DFT results

Within r²SCAN+rVV10, Ag$_{2}$CaO$_{4}$ [#88] is found to have a net magnetic moment of 0.00 μB per atom.